DFT results

| Formula | System | Functional | Remark | Result |
|---|---|---|---|---|
| O3 adsorbed on β-Si3N4(0001) with 6.0 Cl and 6.0 NH per nm² | coverage 0.67 per nm², intact | r²SCAN+rVV10 | at best metastable, as a reacted form is lower in r2SCAN+rVV10 | deformation energy of the surface 0.01 eV; deformation energy of the adsorbate 0.00 eV; interaction energy of the deformed adsorbate and surface -0.23 eV; nonlocal dispersion term of the adsorption energy -0.14 eV; zero-point energy change on adsorption 0.03 eV; highest harmonic wavenumber of the adsorbate 1206 cm-1 |
| Zr(NEtMe)4 adsorbed on bare rutile TiO2(110) | coverage 0.65 per nm², intact | r²SCAN+rVV10 | partly dissociated, with a bond stretched by over 18%; at best metastable, as a reacted form is lower in r2SCAN+rVV10; a bond of the surface opens | deformation energy of the surface 1.76 eV; deformation energy of the adsorbate 2.23 eV; interaction energy of the deformed adsorbate and surface -5.81 eV; nonlocal dispersion term of the adsorption energy -1.12 eV |
| EtSH adsorbed on fluorinated wurtzite ZnO(0001), with 5.6 bridging F per nm² | coverage 0.92 × 10¹⁴ cm⁻², molecular state | r²SCAN+rVV10 | the slab has an unscreened polarization field; a bond of the surface opens | deformation energy of the surface 0.46 eV; deformation energy of the adsorbate 0.03 eV; interaction energy of the deformed adsorbate and surface -1.68 eV; nonlocal dispersion term of the adsorption energy -0.33 eV |
| CoCp(CO)2 adsorbed on GaN(0001), with OH on three in four of the top Ga atoms and H2O on the rest | coverage 0.95 × 10¹⁴ cm⁻², molecular state | r²SCAN+rVV10 | the slab has an unscreened polarization field; the surface is metastable, as it has a lower form | deformation energy of the surface 0.04 eV; deformation energy of the adsorbate 0.00 eV; interaction energy of the deformed adsorbate and surface -0.68 eV; nonlocal dispersion term of the adsorption energy -0.37 eV |